Rb₂Pt₂CuAg (space group Pmmn)
functional: r²SCAN
volume: 27.7 Å³ per atom

SrCu₂SiSe₄ (space group I222)
functional: r²SCANh
volume: 23.6 Å³ per atom

MgInAlAs₂Te (space group P6₃mc)
functional: r²SCAN+rVV10
volume: 27.6 Å³ per atom

Sc₂Zr₈O₁₉ (space group P4̄m2)
functional: r²SCAN+rVV10
volume: 11.3 Å³ per atom

K₄Hg₂PoSe (space group Amm2)
functional: r²SCAN+rVV10
volume: 36.5 Å³ per atom

MgBeSnSiN₄ (space group Pc)
functional: r²SCAN
volume: 10.8 Å³ per atom

Ba3Hf2O7 (space group I4/mmm)
functional: r²SCAN
volume: 15.8 Å³ per atom

YHfPt₆ (space group R3̄m)
functional: r²SCAN
volume: 16.6 Å³ per atom

AuZn16Ge8Si8As31 (space group P1)
functional: r²SCANh
volume: 21.9 Å³ per atom

RbCuSiS₃ (space group C2/c)
functional: r²SCAN+rVV10
volume: 22.2 Å³ per atom

FePd₇ (space group I4/mmm)
functional: r²SCAN
volume: 14.7 Å³ per atom

AcO (space group R3m)
functional: r²SCAN+rVV10
volume: 23.0 Å³ per atom

MgPdAl6V8O32 (space group R3)
functional: r²SCAN+rVV10
volume: 11.9 Å³ per atom

In₂SiF₆ (space group C2/m)
functional: r²SCAN
volume: 16.0 Å³ per atom

CsSc₂Se₄ (space group R3̄m)
functional: r²SCAN+rVV10
volume: 31.2 Å³ per atom

Ga₂₁Si₂As₂₁ (space group P1)
functional: r²SCANh
volume: 22.5 Å³ per atom

Mg₃Ni₂ (space group P3̄m1)
functional: r²SCAN
volume: 16.7 Å³ per atom

CsAsO3 (space group P21/c)
functional: r²SCAN+rVV10
volume: 19.7 Å³ per atom

Th₂MoN₃ (space group Immm)
functional: r²SCAN
volume: 15.2 Å³ per atom

LiHTeO4 (space group Pc)
functional: r²SCAN+rVV10
volume: 10.6 Å³ per atom

Pt₆Al₃Ge₂Si (space group P2₁)
functional: r²SCAN
volume: 15.7 Å³ per atom

AgMg₆GaSe₈ (space group Cm)
functional: HSE
volume: 26.2 Å³ per atom

Ag2HgSiS4 (space group I-42m)
functional: r²SCAN
volume: 22.4 Å³ per atom

Ba₃Pd₂ (space group R3̄)
functional: r²SCAN
volume: 35.7 Å³ per atom